Simulation summary

DFT (r2SCAN) run on BaCuO2 [Cmcm] finished: ρ = 5.87 g/cm3, energy relative to the most stable decomposition products = -26 meV per atom, atomization energy per atom = 4.77 eV per atom
HSE06, as a correction to r2SCAN+rVV10 run on Cd5Te4Se [P3m1], (10-10) facet finished: IP (HSE06) = 5.70 eV, HSE06 electron affinity of the most stable surface = 4.46 eV
r2SCAN+rVV10, averaged at 300 K run on Ga2Si2O7 [C2/c] finished: avg. m_h* = 6.04 m_e
DFT (r2SCAN) run on ErV3O9 [C2/c] finished: ΔE_f = -2.83 eV per atom
DFT (r2SCAN) run on TaHfScO6 [P321] finished: ρ = 7.82 g/cm3, energy relative to the most stable decomposition products = 53 meV per atom, atomization energy per atom = 7.47 eV per atom
r2SCAN+D4 run on AgP3Se6 [R3] finished: volume = 23.8 Å³/atom
r2SCAN+rVV10 run on Cd3Se2S [Cc], interstitial H (remark: sensitive to the k-mesh, may include the filling of a band) finished: E_bind (single H interstitial) = -1.61 eV
the study of a defect (r2SCAN, against HSE06's band edges) run on YSc3O6 [P21/m], interstitial Cu finished: defect formation energy for a midgap Fermi level, minimized over the allowed atomic chemical potentials = 2.42 eV, E_f(Cu_i) at E_F = E_VBM + E_g/2 with μ_Cu at its elemental value = 2.42 eV
r2SCAN+U run on W2NiLi2O8 [P-1] finished: formation energy of a surface O vacancy = 4.65 eV
HSE06+D3 run on ZnCu2SiTe2S2 [C2] finished: ΔE_f = -0.43 eV per atom
DFT (r2SCAN) run on L12 TaIr3 [Pm-3m] finished: shear modulus = 230 GPa, elastic modulus = 566 GPa
DFT (r2SCAN) run on CoGa2F9 [C2/m] finished: shear modulus = 54 GPa, elastic modulus = 140 GPa
HSEsol run on Ti2Sc2O7 [Fd-3m] finished: volume = 10.4 Å³/atom
r2SCAN+rVV10 run on Th3BSe2 [C2/m] finished: magnetic moment per atom = 0.00 Bohr magnetons per atom
GW (G0W0@r2SCAN) run on LuDy6Pr17O36 [P1] (remark: 4f levels left out) finished: computed bandgap energy = 5.76 eV
RPBE run on Sc3CO2 [C2/m] finished: DFT (RPBE) adsorption energy for N* = -0.54 eV